First-principles data

According to r2SCAN+rVV10, a Mn-for-Ni substitution (Mn(Ni)) (site 1 of 2) in caesium nickel fluoride (R3m, rhombohedral) (1 in every 6 substituted) has a total magnetization of the cell of 7 μ_B and a largest local spin magnetic moment μ_spin of 4.385 μ_B.
At the HSE06 level, neutral Li at an interstitial site (Li(i)) in manganese(IV) oxide (Pnnm, orthorhombic) (periodic cell with 24 atoms) shows a total magnetization of the cell of 0.101 μ_B and a largest local spin magnetic moment μ_spin of 2.897 μ_B.
According to PBEsol, a Be-for-Al substitution (Be(Al)) (next to 2 As and 2 P) in InAl3P2As2 (P-4m2, tetragonal) (1 in every 12 substituted) (remark: doubtful) has a total magnetization of the cell of 0.256 μ_B and a largest local spin magnetic moment μ_spin of 0.027 μ_B.
At the r2SCAN level, a Fe-for-Pt substitution (Fe(Pt)) in CaF2-type platinum dialuminide (1 in every 16 substituted) (remark: doubtful) shows a total magnetization of the cell of 2.358 μ_B.
At the PBEsol level, a Hf-for-Nb substitution (Hf(Nb)) in NbNi2 (Fd-3m, cubic) (1 in every 8 substituted) (remark: doubtful) shows a total magnetization of the cell of 3.388 μ_B.
According to mBJ, a Li-for-Fe substitution (Li(Fe)) (site 1 of 2) in iron disilicide (Cmce, orthorhombic) (1 in every 8 substituted) has a total magnetization of the cell of 0.999 μ_B and a largest local spin magnetic moment μ_spin of 0.259 μ_B.
At the r2SCAN+D3(BJ) level, a P-for-Se substitution (P(Se)) (site 1 of 3) in Sn2PtS3Se3 (P3m1, trigonal) (1 in every 12 substituted) shows a total magnetization of the cell of 1 μ_B and a largest local spin magnetic moment μ_spin of 0.316 μ_B.
At the PBEsol level, a Cu-for-Zn substitution (Cu(Zn)) in Mg2ZnS3 (Cc, monoclinic) (1 in every 6 substituted) shows a total magnetization of the cell of 1 μ_B and a largest local spin magnetic moment μ_spin of 0.367 μ_B.
According to r2SCAN+rVV10, a P-for-Se substitution (P(Se)) (site 3 of 3) in Mg3Zn5S5Se3 (Pm, monoclinic) (1 in every 6 substituted) (remark: doubtful: the moment doesn't fit the electron count, so bands are partly filled on this k-mesh) has a total magnetization of the cell of 0.556 μ_B and a largest local spin magnetic moment μ_spin of 0.169 μ_B.
According to r2SCAN+D3(BJ)-ATM, a neutral Cs self-interstitial (Cs(i)) in CsHgAlF6 (P312, trigonal) (periodic cell with 27 atoms) has a total magnetization of the cell of 1 μ_B and a largest local spin magnetic moment μ_spin of 0.329 μ_B.
At the PBEsol level, an As-for-P substitution (As(P)) in olivine cobalt(III) phosphate (12.5% As doping) (remark: not the ground state; doubtful: the moment doesn't fit the electron count, so bands are partly filled on this k-mesh) shows a total magnetization of the cell of 31.4 μ_B and a largest local spin magnetic moment μ_spin of 2.876 μ_B.
At the PBEsol level, a Co-for-Zn substitution (Co(Zn)) in zinc monoxide (F-43m, cubic) (1 in every 16 substituted) shows a total magnetization of the cell of 3.074 μ_B and a largest local spin magnetic moment μ_spin of 2.489 μ_B.
According to HSE06, a neutral Sc-on-Zn antisite (Sc(Zn)) in ScZnCrO4 (Imma, orthorhombic) (periodic cell with 28 atoms) (remark: doubtful) has a total magnetization of the cell of 0.000 μ_B and a largest local spin magnetic moment μ_spin of 2.792 μ_B.
At the r2SCAN+rVV10 level, a neutral Ag-on-Ca antisite (Ag(Ca)) in CaAgF3 (R3c, rhombohedral) (periodic cell with 30 atoms) shows a total magnetization of the cell of 1 μ_B and a largest local spin magnetic moment μ_spin of 0.574 μ_B.
According to TM, a P-for-S substitution (P(S)) in In2S2Se (I4_1md, tetragonal) (1 in every 16 substituted) has a total magnetization of the cell of 1 μ_B and a largest local spin magnetic moment μ_spin of 0.295 μ_B.
At the PBEsol level, a Cd-for-Si substitution (Cd(Si)) in zircon-type ZrSiO4 (1 in every 6 substituted) shows a total magnetization of the cell of 1.999 μ_B and a largest local spin magnetic moment μ_spin of 0.386 μ_B.
According to r2SCAN, an Al-for-Ge substitution (Al(Ge)) in NiIn2GeO6 (R3, rhombohedral) (1 in every 4 substituted) has a total magnetization of the cell of 7 μ_B and a largest local spin magnetic moment μ_spin of 1.671 μ_B.
According to LDA, Au substituting for Sn in 2H-SnS2 (P-3m1) (1 in 9) (remark: doubtful) has a total magnetization of the cell of 0.333 μ_B and a largest local spin magnetic moment μ_spin of 0.101 μ_B.
At the r2SCAN level, a Pd-for-Ag substitution (Pd(Ag)) in stannite-type AZTS (1 in every 8 substituted) shows a total magnetization of the cell of 1 μ_B and a largest local spin magnetic moment μ_spin of 0.469 μ_B.
At the r2SCAN+D3(BJ) level, a neutral vacancy on the vanadium sublattice (v(V)) in SbVO4 (I4_1md, tetragonal) (periodic cell with 24 atoms) shows a total magnetization of the cell of 3 μ_B and a largest local spin magnetic moment μ_spin of 0.895 μ_B.
According to r2SCAN, a neutral vacancy on the Ti sublattice (V(Ti)) in a sheet of ZrTi2Sn2Se10 (periodic cell with 30 atoms) (remark: doubtful) has a total magnetization of the cell of 2 μ_B.
At the r2SCAN+D4 level, Mg2Ga10B3N3P12 (P1, triclinic) (two solute atoms near each other) (remark: doubtful) shows a total magnetization of the cell of 0.284 μ_B and a largest local spin magnetic moment μ_spin of 0.058 μ_B.
According to TASK, a Re-for-Hf substitution (Re(Hf)) in cotunnite hafnium(IV) oxide (Pnma, orthorhombic) (1 in every 8 substituted) has a total magnetization of the cell of 3 μ_B and a largest local spin magnetic moment μ_spin of 2.702 μ_B.
At the vdW-DF2 level, a P-for-S substitution (P(S)) (3-fold site) in CoS2Cl2 (C2/m, monoclinic) (1 in every 12 substituted) shows a total magnetization of the cell of 1 μ_B and a largest local spin magnetic moment μ_spin of 0.250 μ_B.
According to HSE06, a Sn-for-Te substitution (Sn(Te)) in NiAs-type magnesium telluride (P6_3/mmc, hexagonal) (1 in every 36 substituted) (remark: doubtful: the cell isn't fully relaxed) has a total magnetization of the cell of 2 μ_B and a largest local spin magnetic moment μ_spin of 0.552 μ_B.
At the vdW-DF-C09 level, a W-for-Bi substitution (W(Bi)) in Mg2YBiO6 (R3, rhombohedral) (1 in every 4 substituted) (remark: doubtful) shows a total magnetization of the cell of 0.053 μ_B and a largest local spin magnetic moment μ_spin of 0.003 μ_B.
According to TASK, an Ag-for-Fe substitution (Ag(Fe)) (next to 8 Fe) in D03-ordered triiron aluminide (1 in every 24 substituted) (remark: doubtful) has a total magnetization of the cell of 60.97 μ_B.
At the r2SCAN+SOC level, Na substituting for Ga in delafossite CuGaO2 (R-3m) (25% Na) shows a total magnetization of the cell of 1.985 μ_B, a largest local spin magnetic moment μ_spin of 0.338 μ_B and a largest orbital moment magnitude on any atom of 0.019 μ_B.
At the LDA+U level, a F-for-O substitution (F(O)) (next to 3 Na, 2 Ni and 1 Pb) in Na2NiPbO4 (P2/m, monoclinic) (12.5% F doping) (remark: doubtful: the moment doesn't fit the electron count, so bands are partly filled on this k-mesh) shows a total magnetization of the cell of 4.263 μ_B and a largest local spin magnetic moment μ_spin of 1.688 μ_B.
At the PBEsol level, a neutral Se-on-In antisite (Se(In)) (site 7 of 8) in a sheet of In8Te2Se3S3 (periodic cell with 32 atoms) shows a total magnetization of the cell of 1 μ_B and a largest local spin magnetic moment μ_spin of 0.302 μ_B.
According to PBEsol+SOC, a Fe-for-vanadium substitution (Fe(V)) (site 1 of 3) in TaV3Ga2C2 (P3m1, trigonal) (16.7% Fe doping) (remark: doubtful) has a total magnetization of the cell of 1.66 μ_B.
According to HSE06, Te substituting for Ni (site 1 of 2) in CaNi4O8 (R-3m) (1 in 8) has a total magnetization of the cell of 6 μ_B and a largest local spin magnetic moment μ_spin of 1.743 μ_B.